Simulation summary

DD-PBE0 on HSE06 geometries predicts that Ge on Al's site next to Zn on Al's site in α-Al2O3 [R-3c] (charge -1, spin 1/2, about C3 symmetry, nucleus: Al with 6 O at 1.83 to 2.00 Å, 3.46 Å from the atom with the most spin, mean of 3 alike) (remark: this charge is never the stable one) has a ²⁷Al quadrupolar coupling constant of 2.31 MHz and an atomic spin population (Voronoi partitioning) of 0.002 electrons.
PBEsol on HSE06 geometries predicts that an oxygen-for-nitrogen substitution adjacent to a scandium-for-aluminum substitution in AlN (charge 0, spin 1/2, about C1 symmetry, nucleus: Al with 4 N at 1.87 to 1.91 Å, 3.0 Å from the atom with the most spin) has a ²⁷Al quadrupolar coupling constant of -2.16 MHz and an atomic spin population (Voronoi partitioning) of 0.056 electrons.